Computed values

r²SCAN+U run on monoclinic Cl4I2K2U in C2/m, monoclinic finished: mean Bader basin volume (K) = 23.3 Å³, mean Bader basin volume (U) = 19.7 Å³, mean Bader basin volume (I) = 55.2 Å³, mean Bader basin volume (Cl) = 35.6 Å³
DFT-r2SCAN run on monoclinic Ga7Mg3Pd4 in C2/m, monoclinic finished: mean Bader basin volume (Mg) = 6.5 Å³, mean Bader basin volume (Pd) = 22.6 Å³, mean Bader basin volume (Ga) = 18.5 Å³
r²SCAN+U run on YbCrF5 in C2/c finished: mean Bader basin volume (Yb) = 13.7 Å³, mean Bader basin volume (Cr) = 8.5 Å³, mean Bader basin volume (F) = 15.8 Å³
DFT-r2SCAN run on Ca4Al6O12Te in I-43m finished: mean Bader basin volume (Ca) = 14.2 Å³, mean Bader basin volume (Al) = 3.5 Å³, mean Bader basin volume (O) = 19.8 Å³, mean Bader basin volume (Te) = 69.2 Å³
DFT-r2SCAN run on cubic HoTl3 in Pm-3m, cubic finished: mean Bader basin volume (Ho) = 18.8 Å³, mean Bader basin volume (Tl) = 28.5 Å³
r²SCAN+rVV10 run on monoclinic La6NTe5 in C2/m, monoclinic finished: mean Bader basin volume (La) = 24.4 Å³, mean Bader basin volume (N) = 19.5 Å³, mean Bader basin volume (Te) = 41.0 Å³
DFT-r2SCAN run on orthorhombic Mg8Pd2Sn3 in Cmmm, orthorhombic finished: mean Bader basin volume (Mg) = 8.1 Å³, mean Bader basin volume (Pd) = 47.3 Å³, mean Bader basin volume (Sn) = 43.6 Å³
r²SCAN+rVV10 run on monoclinic AgC5O3NH4S in C2, monoclinic finished: mean Bader basin volume (Ag) = 20.9 Å³, mean Bader basin volume (C) = 9.8 Å³, mean Bader basin volume (O) = 16.1 Å³, mean Bader basin volume (N) = 12.2 Å³, mean Bader basin volume (H) = 5.2 Å³, mean Bader basin volume (S) = 5.0 Å³
DFT-r2SCAN run on MgAg2Au in P4/mmm finished: mean Bader basin volume (Mg) = 6.0 Å³, mean Bader basin volume (Ag) = 19.5 Å³, mean Bader basin volume (Au) = 24.6 Å³
DFT-r2SCAN run on Zr8ZnC4 in I4/m finished: mean Bader basin volume (Zr) = 16.8 Å³, mean Bader basin volume (Zn) = 28.2 Å³, mean Bader basin volume (C) = 15.1 Å³
r²SCAN+rVV10 run on triclinic C14H20BClFeOSn in P-1, triclinic finished: mean Bader basin volume (Fe) = 10.2 Å³, mean Bader basin volume (Sn) = 16.3 Å³, mean Bader basin volume (H) = 6.8 Å³, mean Bader basin volume (B) = 2.5 Å³, mean Bader basin volume (C) = 11.3 Å³, mean Bader basin volume (O) = 13.7 Å³
DFT-r2SCAN run on monoclinic CeLi3S6U2 in C2/m, monoclinic finished: mean Bader basin volume (Li) = 4.0 Å³, mean Bader basin volume (Ce) = 20.1 Å³, mean Bader basin volume (U) = 20.8 Å³, mean Bader basin volume (S) = 31.3 Å³